Computed values

formula  case  theory  remark  chain tilt angle from the surface normal [degrees]
bare Pt(111)  ordered monolayer of the alcohol C18H38O (R-OH → RO* + ½ H2, R = octadecyl), 5 molecules per nm², 1 per cell  rev-vdW-DF2  this kind of calculation missed its lab check; such tilts were far too large  33